Calculated properties

A surface O atom (bonded to 2 Hf, and to Hf of the adsorbate; level with the adsorbate-free surface's top heavy atom) beside reacted HfCp(NMe2)3 (turned into C11H24HfN3 (with H from the slab, on Hf and O)) on hydroxylated m-HfO₂(001) at a bridging OH coverage of 7.6 nm⁻² (adsorbed at a surface density of 0.95 × 10¹⁴ per cm²) was studied in HSE06 ΔSCF on r2SCAN+rVV10 geometries (remark: its lab check passed, but had no case like this; other products may be lower), where its O 1s BE (vs. E_vac of the adsorbate-free surface, one-point calibration to experiment) equals 535.22 eV and its O 1s binding energy shift relative to the substrate peak equals -0.09 eV. Within PBEsol ΔSCF on r2SCAN+rVV10 geometries, an O atom (in C4H12NO3Si; bonded to O and Si) of the adsorbed product of the step O-SiH2(NHtBu)* + O3 → O-SiH(NHtBu)(OOOH)* (earlier: SiH2(NHtBu)2 binds at O-H and loses NHtBu as tBuNH2) on α-cristobalite SiO₂(101) surface with 4.9 single silanol groups per nm² (adsorbed at a surface density of 0.61 × 10¹⁴ per cm²) (remark: its lab check passed, but had no case like this; the product may have lower forms; less sure, as electrons probably drifted into a level that the hole pulls down) is found to have an O 1s BE (vs. E_vac of the adsorbate-free surface, one-point calibration to experiment) of 538.77 eV and an O 1s binding energy shift relative to the substrate peak of 0.83 eV.